DFT results

- Nb4VRu (space group Cmmm): OFR2 (remark: doubtful: it includes the strain energy of another functional's geometry) ΔE_mix vs. Cmmm Nb5Ru and Cmmm V5Ru 42.22 meV per atom
- NbV4Ru (space group Amm2): OFR2 (remark: doubtful: it includes the strain energy of another functional's geometry) ΔE_mix vs. Cmmm Nb5Ru and Cmmm V5Ru 39.87 meV per atom